PtCu in Pm-3m by MEAM (force field) => relative energy vs. the P3m1 polymorph 105.0 meV atom⁻¹
zinc-blende SiGe in F-43m by MS2 => relative energy vs. the P3m1 polymorph 3.56 meV atom⁻¹
SiSn in Pm-3m by PET-OMat-S (machine-learned potential) => relative energy vs. the P3m1 polymorph 327.5 meV atom⁻¹
wurtzite carborundum, initial structure: wurtzite by PET-OMAD-S (machine-learned potential) => relative energy vs. the P3m1 polymorph 4.12 meV atom⁻¹